* CaCo2GeP in I4mm, on the lattice of SrCo2GeP: r2SCAN ρ$_{0}$ × λ (∥ c) 20.79 10⁻¹⁶ Ω m²
* Cd4ZnGa in P4/mmm: r2SCAN ρ$_{0}$ × λ (∥ c) 9.425 10⁻¹⁶ Ω m²
* Ga$_{2}$PdRhTi$_{2}$ in No. 187: r2SCAN ρ$_{0}$ × λ (∥ c) 8.439 10⁻¹⁶ Ω m²
* ZnPdSr$_{2}$ in No. 160: r2SCAN ρ$_{0}$ × λ (∥ c) 20.56 10⁻¹⁶ Ω m²